First-principles data

Calculations on BaSnAs (P4/nmm) with r2SCAN+rVV10 yield a colour CIELAB (L*) of 65, a colour CIELAB (a*) of 9, a colour CIELAB (b*) of 9 and a colour CIELAB (C*) of 13.